Computed values

hexagonal FeZr6Se2 (P-62m, no. 189) by rVV10 -> formation energy from the elements -0.6 eV atom⁻¹
tetragonal PtIrRh6 (P4/nmm, no. 129), periodic 2/2 multilayer by DFT (PBEsol) -> formation energy from the elements 0.0 eV atom⁻¹
Rh2Ag (P-3m1) by MACE-MPA-0 (machine-learned potential) -> stiffness matrix element C44 47.43 GPa, polycrystalline Poisson's ratio ν (Hill average) 0.323, polycrystalline longitudinal sound velocity 4.769 km s⁻¹, polycrystalline shear wave velocity 2.440 km s⁻¹, Debye temperature from elastic constants 327.9 K
monoclinic SnPb3SeSTe2 (Pm, no. 6), periodic 2/2 multilayer by hybrid DFT (HSE06) (remark: doubtful: the cells may differ in a second way, such as a distortion that only some of them made, so their differences needn't come from the stated change) -> calculated Eg 0.8 eV